compound & symmetry & system & theory & remark & result \\
\hline
VSi2 & P6222 & free-standing 0.21 nm thick (0001) film, 1 atomic layer & r²SCAN & not checked against measurements; magnetic here, unlike the bulk, perhaps spuriously & E − E_bulk per atom at 0 K 1.468 eV/atom; excess energy per unit nominal surface area at 0 K 1.98 J m-2 \\
Ge-doped In₂O₃ (Ia-3, 9.5×10²⁰ cm⁻³, 3.12% of In sites substituted) & - & neutral dopant in a periodic supercell, site coordinated by 6 O, undoped r2SCAN lattice parameters, site symmetry -3, without SOC & r²SCAN & the same calculation in HSE06 missed its lab check; another form is close in energy, and other methods may prefer it & computed ΔEg (undoped host, same electron density, jellium background) -0.020 eV; blue shift of the absorption edge of the undoped host at the same electron concentration in jellium 1.206 eV; optical effective mass m*_opt of the dopant-free host with as many extra electrons and a uniform neutralizing background 0.388 m0; bare plasma energy of the jellium-doped host at the same electron density 1.84 eV \\
Pt & Fm-3m & Ni on Pt's site at the coherent twin boundary on (111) & r²SCAN & this method missed its lab check & change in fault energy per 1% of sites, estimated for a dilute random solid solution -1.0 mJ/m² \\
the gas-phase silylation SnCl4 + Si2H6 → Sn(SiH3)Cl3 + SiH3Cl & - & - & transition-state theory with Eckart tunneling on CCSD(T)//ωB97X-D3(BJ) & not checked against measurements; its basis overbinds saddles with such heavy atoms, so the barrier is probably too low & log₁₀[k∞(100 °C)/(cm³ molec⁻¹ s⁻¹)] -39.7; log₁₀[k∞(200 °C)/(cm³ molec⁻¹ s⁻¹)] -34.3; log₁₀[k∞(300 °C)/(cm³ molec⁻¹ s⁻¹)] -30.7; log₁₀[k∞(400 °C)/(cm³ molec⁻¹ s⁻¹)] -28.2 \\
non-crystalline InGaZnO₄ & - & O atom (bonded to 1 In and 2 Ga; 3.15 Å from the defect) at an O vacancy holding one H (charge +1; as H on metal; the missing O was bonded to 2 Ga and 1 Zn; nearest metals Ga at 1.8 Å, Zn at 1.8 Å, Ga at 2.9 Å, Zn at 3.8 Å and Ga at 3.9 Å) & r²SCAN & not checked against measurements; a learned potential made the glass; without the cell's charged background, about 0.2 eV higher per unit of positive charge; with the core hole its sign may differ & O 1s BE shift (initial state only) vs. mean O BE of the defect-free film 0.43 eV; change in the atom's initial-state O 1s binding energy on introducing the defect 0.08 eV \\
non-crystalline In–Ga–Zn oxide with [In]:[Ga]:[Zn] = 2:2:1 & - & O atom (bonded to 2 In and 1 Ga; to 2 In, 1 Ga and 1 Zn without the defect; 2.05 Å from the defect) at interstitial H (charge +1; as a hydroxyl; nearest metals Ga at 2.4 Å, In at 2.5 Å, Zn at 2.8 Å, Ga at 2.9 Å and In at 3.4 Å) & r²SCAN & not checked against measurements; a learned potential made the glass; without the cell's charged background, about 0.2 eV higher per unit of positive charge; with the core hole its sign may differ & O 1s BE shift (initial state only) vs. mean O BE of the defect-free film 0.06 eV; change in the atom's initial-state O 1s binding energy on introducing the defect -0.02 eV \\
hexagonal La2O3 & P-3m1 & Zr migration by the interstitial mechanism, path: the lowest for long-range travel within one plane, charge +4 & GGA-PBEsol & not checked against measurements & ΔP_min, lowest principal value of the transition-state elastic dipole tensor less the orientational average of the ground-state one (P > 0 for expansion) -0.5 eV; second-largest eigenvalue of the migration dipole tensor P_sad − ⟨Pgs⟩, ground state averaged over its orientations, positive sign for dilation 5.4 eV; largest principal value of the saddle-point elastic dipole tensor relative to the orientationally averaged ground-state dipole tensor (positive for lattice expansion) 8.7 eV \\
gaseous Zn(Me-amd)⁺ & - & singlet, cation of: (N,N'-dimethylacetamidinato)zinc & ωB97X-D3(BJ) & - & stockholder (Hirshfeld) charge on Zn 0.85 e; Hirshfeld charge on the N,N'-dimethylacetamidinato ligand 0.15 e \\